amorphous ternary oxide containing gallium and zinc in a mole ratio of 1 to 5, O atom (bonded to 4 Zn at 1.93 to 2.22 Å), melt-quench model no. 5, without defects; HSE06 on r2SCAN geometries (remark: such values missed their lab check; a learned potential made the glass); electric quadrupole coupling constant C_Q of the O-17 nucleus -2.64 MHz
Nb_Pt in free-standing monolayer 1T-PtS₂; HSE (remark: a charge is only barely stable); favoured charge state q for E_F in the middle of the gap 0.00 e; highest thermodynamically stable charge state 1 e; q_min (stable charge states) -1 e
1L-WS₂ on polar 1L α-In₂Se₃, √7×√7 on 2×2, rotated 19°, polar layer strained to match, dipole switched from pointing away from WS₂ to pointing toward it; HSE06 on r2SCAN+rVV10 geometries (remark: not checked against measurements); shift in CB offset, WS₂ edge minus polar-layer edge -1.207 eV; atom-averaged electrostatic potential shift, WS₂ minus polar layer 1.199 V
HfBr₄* + H* → HfBr₃* + HBr* on HfN(100) (Hf/N termination); harmonic transition-state theory on r2SCAN+rVV10//rev-vdW-DF2 (remark: the same calculation in rev-vdW-DF2 missed its lab check on barriers; freeing the products takes more than this barrier; a reactant or product has no intact minimum); log10 k_fwd (s⁻¹ per site, unit coverages) at 200 °C -24.6; log10 k_fwd (s⁻¹ per site, unit coverages) at 300 °C -17.9; log10 k_fwd (s⁻¹ per site, unit coverages) at 400 °C -13.2